First-principles data

Formula & Symmetry & Method & Result \\
\hline
rhombohedral Bi1 Rb1 S2 & R3m, #160 & r²SCAN+rVV10 & average volume per atom 28 A^3/atom \\
CaLa2Te4 & I-42d & r²SCAN+rVV10 shifted to the HSE06 gap & n∞ 3.06; high-frequency dielectric constant 9.37; refractive index at 589 nm 3.74; birefringence Δn at long wavelengths 0.034; Δn(589 nm) 0.043; direct optical absorption onset E_onset at 1 μm⁻¹ 2.06 eV \\
tetragonal Ge1 La1 Mg2 & P4/mmm, #123 & r²SCAN & reflectance at a wavelength of 450 nm 54 %; reflectance at a wavelength of 550 nm 61 %; reflectance at a wavelength of 633 nm 64 %; reflectance at a wavelength of 650 nm 64 % \\
Mg14GaBi & Amm2 & r²SCAN & density of states at the Fermi energy 0.34 per eV per atom \\
triclinic C18H18N4O4 & P-1, #2 & r²SCAN+rVV10 shifted to the HSE06 gap & refractive index at 589 nm in a direction 22° from the b axis 1.54; n(589 nm) at 50° from the a axis 1.95; refractive index at 589 nm at 37° to the c axis 2.27 \\
monoclinic Bi3 La8 Sn3 & C2, #5 & r²SCAN+rVV10 & free-carrier plasma frequency 1.55 eV; rms electron group velocity at EF 1.94 ×10⁵ m/s; bulk resistivity × electron mean free path 43.8 ×10⁻¹⁶ Ω m²; lowest free-carrier plasma energy 1.38 eV; ωp,max 1.70 eV; ρλ product along the best axis 36.7 ×10⁻¹⁶ Ω m² \\
tetragonal Ga1 Pt1 Rh1 Ti1 & I-4m2, #119 & r²SCAN & gallium electric field gradient (Vzz) 1.35 ×10²¹ V/m²; electric field gradient asymmetry η at the gallium nucleus 0.00; absolute value of eQV_zz/h at the gallium nucleus 5.59 MHz; max. NQR freq. (Ga) 2.79 MHz \\
orthorhombic Bi4 Sb1 Sr2 & Fmmm, #69 & r²SCAN+rVV10 & ε1 at 633 nm -17; imaginary part of the dielectric constant at a wavelength of 633 nm 8.1 \\
Ti3ZnAl2 & P4/mmm & r²SCAN & net magnetization 0.23 T; spin polarization of the density of states at the Fermi level 16 % \\
RhIr2Pt & R3m & r²SCAN & average volume per atom 14 A^3/atom \\
hexagonal ordered ScSb0.5P0.5 & P63/mmc, #194 & r²SCAN & small-sphere absorption in water over the 400–700 nm range 11 μm²/μm³; small-sphere absorption in water over the 700–1350 nm range 7.2 μm²/μm³ \\
SrAgAu & P-6m2 & r²SCAN & bulk modulus B 50 GPa \\